Simulation summary

harmonic transition-state theory on RPBE//rev-vdW-DF2 predicts that the breakup of surface-bound Si₃H₈ into an adsorbed SiH₃SiH₂SiH₂ fragment and one hydrogen adatom on the scandium/silicon-terminated (010) face of ScSi (c the shortest axis, b the longest) (remark: it probably has a faster way to split) has a log10 of the forward rate coefficient in s⁻¹ at 200 °C of 12.8, a log10 of the forward rate coefficient in s⁻¹ at 300 °C of 12.9, a log10 of the forward rate coefficient in s⁻¹ at 400 °C of 13.0 and a log10 of the reactive uptake coefficient per gas-surface collision at T = 300 °C of 0.0.

LAK + defect scattering theory predicts that C on Si's site in Mo5Si3 (space group I4/mcm) (the 8h Si site) (remark: not checked against measurements) has a direction-averaged residual resistivity per atomic percent in the dilute limit of 35.0 μΩ cm per at.%.

PBEsol on r2SCAN+rVV10 geometries predicts that a wurtzite Al₀.₆₇Sc₀.₃₃N(0001) capacitor with short-circuited Mo(110) electrodes (8 cation planes thick, ordered alloy with zigzag chains of the rarer cation, bcc Mo strained to fit the film, abrupt single-domain model, with 2/3 N added for each outermost cation at its top interface) (remark: not checked against measurements; an electrode reconstructed; such voltages were far off in lab checks, mostly with the wrong sign) has a top-minus-bottom electron barrier asymmetry at D = 0, expressed as a voltage of 0.45 V.

r2SCAN-D4/SMD//B3LYP-D4 gives water-induced In–P bond scission in aqueous In(OH)₂(H₂O)-PH₂ (a molecular model of InP) (neat H₂O, hydrolytic route, 3 added explicit H₂O) (remark: this method missed its lab check; rough, as its top isn't a saddle; the metal has fewer neighbors than in many solids, so may react far more easily than its film; the metal may hold too few waters; ωB97M-V's barriers on metals are below measured ones) an activation free energy at 25 °C (largest rise from the reactants or any earlier minimum) of 109.7 kJ/mol and a common logarithm of the transition-state theory (TST) rate per bond per second in pure water at 25 °C of -6.4.

HSE06 gives self-trapped holes (a peroxide at charge +2) in amorphous In-Ga oxide (In:Ga = 2:1) (on atoms within a few Å of an O site at the top of the valence band, originally bonded to In at 2.14 Å, In at 2.19 Å, In at 2.20 Å, In at 2.27 Å) (remark: a learned potential made the glass; not checked against measurements, and a related check on crystals missed; a single hole may be bound too weakly; one site in one model) a (2+/+) thermodynamic transition level below the conduction band edge of 0.75 eV, a (+/0) thermodynamic transition level below the conduction band edge of 1.52 eV, a (2+/+) thermodynamic transition level above the valence band edge of 1.63 eV and a (+/0) thermodynamic transition level above the valence band edge of 0.86 eV.

TASK on r2SCAN+rVV10 geometries predicts that the short-circuited Ru(0001)/Pca2_1-Hf₀.₅Zr₀.₅O₂(111)/Ru(0001) heterostructure (6 cation planes thick, ordered alloy, hcp Ru strained to fit the film, abrupt single-domain model, polarization counted from cubic fluorite, with 1/2 F added for each outermost cation at its top interface, at the bottom electrode) (remark: the same calculation in r2SCAN+rVV10 missed its lab check; includes any change in the interface's bonding) has a change in electron Schottky barrier height on polarization reversal (P away from minus toward the electrode) of -0.17 eV.

HSE06//r2SCAN+rVV10 predicts that the reaction O(surface) + Br2(g) → 2 Br(surface) + 1/2 O2(g) on m-HfO₂(1̄11), clean before modification, with 5.3 O nm⁻² converted to 2 Br each (cell area 1.31 nm²) (remark: not checked against measurements; a rebuilt layer, which a real surface needn't reach) has an integral reaction energy at this coverage, averaged from zero coverage of 0.86 eV.

RPBE on rescaled rev-vdW-DF2 geometries predicts that Ta in place of one Mo atom in the top plane of the stepped Mo(321) surface (remark: the same calculation in rev-vdW-DF2 missed its lab check on pure metals) has a Ta_Mo defect formation energy with chemical potentials from solid Ta and solid Mo of -0.26 eV and an E_seg (vs. equivalent site 4.0 Å deep, negative when this site is preferred) of 0.23 eV.

transition-state theory on HSE06-D3(BJ)//r2SCAN+rVV10 with a CCSD(T) cluster correction gives the reaction O-H* + SiHCl3 → O-SiCl3* + H2 (first ligand exchange) on (101) surface of α-cristobalite SiO₂ with 4.9 Q³ silanols per nm² (simulation cell of area 1.63 nm²) (remark: r2SCAN+rVV10 missed its lab check on barriers) a base-10 logarithm of the forward reaction rate constant (s⁻¹) from the adsorbed complex at 300 °C of -2.1 and a base-10 logarithm of the forward reaction rate constant (s⁻¹) from the adsorbed complex at 400 °C of 0.0.

HSE06 on r2SCAN geometries gives an O atom (bonded to 1 In and 3 Zn at 1.97 to 2.18 Å) in amorphous In-Ga-Zn oxide (In:Ga:Zn = 5:1:6) (defect-free, quenched sample 2) (remark: such values missed their lab check; a learned potential made the glass) a ¹⁷O quadrupolar coupling constant C_Q of 1.44 MHz.

transition-state theory on rev-vdW-DF2//r2SCAN+rVV10 predicts that Mo(CO)6 adsorbed on a full inhibitor layer of butyltrihydroxysilane (bound by Si(nBu)(OH)3 → SiC4H11O3* + ½ H2; 5.4 per nm²), less one molecule per cell, on clean (110) facet of W (supercell area 1.48 nm², p_gas = 10 Pa) (remark: not checked against measurements; the reference layer relaxed to a lower form; with estimated vibrations) has a log10 of the equilibrium fractional coverage by the intact molecule at 250 °C, ignoring reactions of -8.8.

r²SCAN gives an O atom (bonded to 2 In and 1 Zn at 1.88 to 2.08 Å) in low-density amorphous structure of InGaZnO₄ at 5.24 grams per cubic centimetre (sample 8, generated by quenching, no defect introduced) (remark: such values missed their lab check; a learned potential made the glass) a ¹⁷O quadrupolar coupling constant C_Q of 5.48 MHz and a quadrupole asymmetry parameter η of 0.87.